Simulation summary

crystal & space group & system & method & remark & result \\
\hline
monoclinic β polymorph of Ga$_{2}$O$_{3}$ (C2/m) with Ga-site V doping (site fraction 4.17%, dopant density 1.6×10²¹/cm³) & - & periodically repeated neutral dopants, site with 6 O neighbors and point symmetry m, r2SCAN lattice constants of the pristine host, no SOC & LAK on r2SCAN geometries & not checked against measurements & theoretical mean energy of the lowest majority-spin impurity band in the gap (above the valence band edge) 1.97 eV; theoretical bottom of the lowest majority-spin impurity band in the gap (above the valence band edge) 1.95 eV; theoretical top of the lowest majority-spin impurity band in the gap (above the valence band edge) 1.99 eV; filling of the lowest majority-spin impurity band in the gap 100 %; share on V of the lowest majority-spin impurity band in the gap 87 %; share on V's neighbors of the lowest majority-spin impurity band in the gap 7 % \\
reaction Al(CH$_{3}$CH(CH$_{2}$)CH$_{3}$)3Cl* → Al(CH$_{3}$CH(CH$_{2}$)CH$_{3}$)3* + Cl* on Al/Cu-terminated η2-CuAl(001) (axes b < c < a) & - & - & harmonic transition-state theory on r2SCAN+rVV10//rev-vdW-DF2 & the same calculation in rev-vdW-DF2 missed its lab check on barriers; a pose with a barely broken bond is lower & log10 of the backward rate constant in s⁻¹ (300 °C, per site at unit coverages) 5.5 \\
m-HfO$_{2}$ & - & defect pair of an O vacancy and a substitutional Ba impurity at the Hf site, charge -1, spin 1/2, on the O site with 3 Hf at a mean 2.08 Å, about C1 symmetry, nucleus: O with 4 Hf at 2.17 to 2.27 Å, 2.19 Å from the atom with the most spin & DFT-HSE06 & - & principal ¹⁷O hyperfine value (smallest in size) -20.0 MHz; principal ¹⁷O hyperfine value (middle in size) -20.4 MHz; principal ¹⁷O hyperfine value (largest in size) -38.6 MHz; core-polarization part of the isotropic ¹⁷O hyperfine coupling 3.90 MHz \\
clean GaN(10$\bar{1}$0) surface & - & C atom (bonded to 2 H, C and Al; one of 2 alike) of intact adsorbed AlEt3, θ = 1.01 nm⁻² & r2SCAN on r2SCAN+rVV10 geometries & at best metastable, as a reacted form is lower & Bader charge of C (ground state) -0.61 e; Bader charge of C (with the core hole, counting its charge) -1.30 e; adsorbate's gain of Bader electrons with the core hole (which overstates the charge transfer) 0.16 \\
amorphous mixed oxide of indium, gallium and zinc in the atomic proportions 2:1:3 & - & Zn atom (bonded to 4 O; 3.91 Å from the defect) at an O vacancy with one H 3.6 Å away (charge -1; as H on metal; the missing O was bonded to 1 In, 2 Ga and 1 Zn; the metals nearest to the vacant site are Ga at 1.3 Å, In at 1.7 Å, Zn at 2.7 Å, Ga at 3.1 Å and Zn at 3.3 Å) & HSE06 on r2SCAN geometries & such values missed their lab check; a learned potential made the glass; metals trap two of the electrons, and in HSE06 such forms are almost never as stable as charge +1 & quadrupole coupling C_Q of ⁶⁷Zn 38.8 MHz \\
glassy Ga$_{2}$O$_{3}$ & - & one N2 molecule, at the bottleneck in one periodic cell, closest contact 2.26 Å between N of the gas and O of the glass, opening centred 1.81 Å from the nearest atom of the undisturbed structure & transition-state theory on r2SCAN+rVV10 & not checked against measurements; a learned potential made the glass; bonds of the glass change; for the intact gas, which may also react with the glass; the barrier is only a lower bound for its path; uncertain by an order of magnitude or more; a real film may be far more permeable & log10 of the permeability in mol/(m s Pa) (that cell's, dilute gas, 25 °C) -74.3; log10 of the permeability in mol/(m s Pa) (that cell's, dilute gas, 200 °C) -52.6; log10 of the permeability in mol/(m s Pa) (that cell's, dilute gas, 400 °C) -41.5 \\
near-interface V_O–F defect in the a-Al$_{2}$O$_{3}$/β-Ga$_{2}$O$_{3}$($\bar{2}$01) stack & - & 1.1 Å from interface 1 on the β-Ga$_{2}$O$_{3}$ side & DFT-r2SCAN & one site in one model; not checked against measurements & binding energy (positive if bound) relative to interstitial F 4.5 Å into the β-Ga2O3 (Fermi level at the VBM of β-Ga2O3) 5.05 eV \\
dissociation of adsorbed W(CH$_{3}$)$_{6}$ into adsorbed W(CH$_{2}$)(CH$_{3}$)$_{5}$ and H on Cl-covered, Si-terminated tetragonal WSi$_{2}$(112) (6.4 Cl nm⁻²) & - & surface cell area 1.24 nm² & r2SCAN+rVV10//rev-vdW-DF2 & the same calculation in rev-vdW-DF2 missed its lab check on clean surfaces' barriers; the layer has a lower arrangement that the search missed; the surface itself rearranges; the layer rearranges into a higher form than its reference, and a lower one may exist; may include a further rebuilding of the surface; only an estimate, as no saddle converged & energy of the transition state relative to the gas-phase reactant 0.65 eV \\
3C-SiC & F-43m & interstitial Mn, charge +1, no free-carrier scattering, 1e20 defects/cm³ & r2SCAN + T-matrix and Boltzmann transport & this method missed its lab check on dopants that give free carriers; the defect's scattering is probably a little low & mean phonon-defect scattering rate (2 THz) 0.31 ns⁻¹; mean phonon-defect scattering rate (3 THz) 1.8 ns⁻¹; mean phonon-defect scattering rate (4 THz) 6.3 ns⁻¹; mean phonon-defect scattering rate (6 THz) 36 ns⁻¹; mean phonon-defect scattering rate (8 THz) 110 ns⁻¹; mean phonon-defect scattering rate (12 THz) 120 ns⁻¹ \\
hydroxylated α-cristobalite SiO$_{2}$(101) (single silanols, 4.9 OH/nm²) & - & band of the antisymmetric C-H stretch of CH3 bonded to Si (6 modes per cell) at the reacting site before the step O-SiMe3* + SiH2(NEt2)2 → O-SiH2(NEt2)* + SiMe3(NEt2) (earlier: SiMe3(NMe2) binds at O-H and loses NMe2 as HNMe2), cell area 1.6 nm² & DFT-PBEsol & - & mean length of the stretching bonds 1.104 Å \\
amorphous mixed oxide of indium, gallium and zinc in the atomic proportions 1:2:1 & - & O atom (of a hydroxyl; neighbours Ga at 1.88 Å (which has 5 O), Ga at 1.98 Å (5 O); H at 0.969 Å; 0.97 Å from the defect) at interstitial H (charge -1; as a hydroxyl; nearest metals Ga at 2.3 Å, Ga at 2.3 Å, Zn at 2.8 Å, Zn at 3.0 Å and In at 3.0 Å) & r2SCAN ΔSCF & a learned potential made the glass; metals trap two of the electrons, and in HSE06 such forms are almost never as stable as charge +1; includes a lasting rearrangement of the glass; without the cell's charged background, about 0.2 eV higher per unit of positive charge & core-level O 1s binding-energy shift (relative to its element's mean in the defect-free film) 0.67 eV \\
reaction MoO2I2(g) + 4 CH3OH(g) → Mo(s) + 4 HCHO(g) + 2 H2(g) + I2(g) + 2 H2O(g) & - & - & r2SCAN+rVV10//rev-vdW-DF2 & this method missed its lab check, putting depositions too far uphill & electronic reaction energy 5.83 eV; reaction free energy with each gas at 1 bar (200 °C) 2.68 eV; reaction free energy with each gas at 1 bar (300 °C) 2.18 eV; reaction free energy with each gas at 1 bar (400 °C) 1.68 eV \\
monoclinic ZrO$_{2}$ & P2$_{1}$/c, no. 14 & defect pair of a substitutional Y impurity at the Zr site and a substitutional C impurity at the O site, charge +2, spin 1/2, on the O site with 3 Zr at a mean 2.09 Å, about C1 symmetry, nucleus: Y with 6 O at 2.15 to 2.30 Å and 1 C at 2.67 Å, part of the defect, 2.67 Å from the atom with the most spin & DD-PBE0 on HSE06 geometries & - & net spin on the atom (in its Voronoi cell) -0.001 electrons \\
C on O's site with added H near the interface of amorphous SiO2 on amorphous InGaZnO4 & - & 1.7 Å into the amorphous InGaZnO4 from interface 1 & TASK & one site in one model; a metastable level in HSE06; includes a wider rearrangement of the stack; the same calculation in HSE06 missed its lab check & transition level above valence band of amorphous InGaZnO4 (+2/+1) 1.69 eV \\
the reaction AlH(iPr-amd)* → AlH* + iPr-amd* on Al-terminated NiAl(100) & - & iPr-amd: N,N'-diisopropylacetamidinate & RPBE//rev-vdW-DF2 & this method puts whole depositions too far uphill & reaction energy (each species adsorbed separately) -0.94 eV \\
OH⁻ attack on a SiH(GeH$_{3}$)F-GeH$_{3}$ cluster representing SiGe with Si–Ge bond rupture in aqueous medium & - & explicit solvation by 3 further H2O, 1 mol dm⁻³ etchant, by an associative mechanism & ωB97M-V/C-PCM//B3LYP-D4 & this method missed its lab check; the change with temperature is unreliable; ωB97M-V's barriers for Ge and SiGe are far above those from measured etch rates & log10 of the Eyring rate per bond in s⁻¹ (80 °C, 1 mol/L of etchant) 7.0 \\